DFT results

With r2SCAN+rVV10, we obtain for the band of the symmetric C-H stretch of CH3 bonded to Si (3 modes per cell) at the reacting site before the step SiMe3* → SiMe2* + Me* (earlier: SiMe3(NMe2) dissociates at its bond to NMe2) on adsorbate-free Al(111) (cell area 1.1 nm²) (remark: such values missed their lab check in r2SCAN+rVV10) an intensity-weighted harmonic frequency ΣI_iω_i/ΣI_i of 3001 cm-1, a Morse estimate of the anharmonic vibrational wave number of 2870 cm-1 and a harmonic freq. (deuterated, H → D) of 2155 cm-1.
Calculations on the pre-reactive complex for the protonolysis reaction Ta(NH₂)₂Cl₃ + NH₃ → Ta(NH₂)₃Cl₂ + HCl in the gas phase (singlet spin state) with ωB97X-D3(BJ) yield an entropy relative to the separated reactants at 298 K and 1 bar of -145.3 J/(mol K) and a net Hirshfeld charge on the first reactant moiety of -0.25 e.
Calculations on the removal of one surface atom as GeCl4(g) on Cl/Si₀.₅Ge₀.₅(100)-p(2×2) (buckled dimers) at 4.9 Cl nm⁻², from the clean surface (1.23 nm² surface cell) with rev-vdW-DF2//r2SCAN+rVV10 (remark: not checked against measurements; an upper bound; one random arrangement of the alloy) yield a ΔE_rem (minimum over sites found, any ligands supplied by the surface) of 6.10 eV.
Calculations on one Sr atom on free-standing monolayer 1H-WS2 with one S vacancy in the upper face (where it lands from above) with r2SCAN+rVV10 yield a closest Sr–S distance of 3.24 Å.
With rev-vdW-DF2, we obtain for the reaction Si3H8* → SiH3SiH2SiH2* + H* on Si-terminated IrSi(011) (axes b < a < c) precovered with 5.1 F per nm² (1.57 nm² cell) (remark: this method missed its lab check on clean surfaces' barriers; the clean surface's value is doubtful) a transition-state energy relative to that on the clean surface, both referenced to the gas phase of -0.15 eV.
Calculations on an adatom of Cr on free-standing monolayer 1T-HfS2 with r2SCAN+rVV10 (remark: not checked against measurements) yield a formation energy for charge state q = 0, with μ_Cr from body-centered cubic Cr of 1.34 eV.
With HSE06, we obtain for La on Zr's site next to Ti on Zr's site in monoclinic ZrO2 [P21/c] (charge 0, spin 1/2, about C1 symmetry, nucleus: O with 1 Ti at 1.89 Å, 1 Zr at 2.14 Å, 1 O at 2.16 Å and 1 La at 2.50 Å, 2.16 Å from the atom with the most spin) (remark: a lower, rearranged state exists) an integrated p spin density inside the atomic PAW sphere of 0.280 electrons.
With transition-state theory on r2SCAN+rVV10 with PBEsol's prefactor, we obtain for a lone Si ad-atom on W(211) (remark: this method missed its lab check on barriers; the program warned about an electronic state; the slab's magnetism may be an artefact; the prefactor is assumed, and may be tenfold off) a single-path rate of place exchange between adatom and surface atom at 25 °C of 1.2e-29 s⁻¹, a single-path rate of place exchange between adatom and surface atom at 100 °C of 2.7e-21 s⁻¹, a single-path rate of place exchange between adatom and surface atom at 250 °C of 9.4e-12 s⁻¹ and a single-path rate of place exchange between adatom and surface atom at 400 °C of 1.8e-06 s⁻¹.
With PBEsol ΔSCF on r2SCAN+rVV10 geometries, we obtain for a surface In atom (bonded to 5 O, and to Cl of the adsorbate; 1.3 Å below the adsorbate-free surface's top heavy atom) beside reacted HCl (split into Cl (on In) and H (on O)) on hydroxylated bixbyite In₂O₃(111) surface with 3.4 bridging OH groups per nm² (coverage 0.56 × 10¹⁴ cm⁻²) (remark: its lab check passed, but had no case like this; its calibration, in a metal, may not carry over; other products may be lower) an In 3d5/2 binding energy (referenced to the vacuum level of the adsorbate-free surface, calibrated to one measured line) of 448.70 eV.
With HSE06, we obtain for Hf on Al's site next to a vacancy of O in alpha-Al2O3 [R-3c] (charge -2, spin 1/2, about C1 symmetry, nucleus: O with 3 Al at 1.83 to 1.99 Å and 1 Hf at 2.11 Å, 2.11 Å from the atom with the most spin) a Fermi contact hyperfine coupling a_iso of ¹⁷O of -9.92 MHz, a ¹⁷O anisotropic hfi parameter (A∥ − a)/2 of -6.50 MHz, a ¹⁷O nuclear quadrupole coupling e²Qq/h of 3.06 MHz, an asymmetry of the EFG tensor of 0.75, a spin density integrated over the atom's Voronoi cell of 0.069 electrons and a s-orbital spin population in the atom's PAW sphere of 0.001 electrons.
Calculations on the reaction SiH2I2* → SiH2I* + I* on Si-terminated CoSi2(111) precovered with 1.8 PF3 per nm² (1.12 nm² cell) with harmonic transition-state theory on r2SCAN+rVV10//rev-vdW-DF2 (remark: the same calculation in rev-vdW-DF2 missed its lab check on clean surfaces' barriers) yield a log10 of the forward rate coefficient in s⁻¹ at 200 °C of 6.2, a log10 of the forward rate coefficient in s⁻¹ at 300 °C of 7.3, a log10 of the forward rate coefficient in s⁻¹ at 400 °C of 8.0 and a log10 of the reverse rate constant in s⁻¹ at 300 °C, per site at unit coverages of -5.1.
Calculations on the third intermediate in the aqueous cleavage of the Si-O bond of SiF3-OSiH3 (a cluster model of SiO2) by H3PO4 (4 further explicit waters, etchant at 1 mol/L, associative path; at this point: adduct) with B3LYP-D4/C-PCM yield a distance between the central Si and the leaving O of 1.844 Å.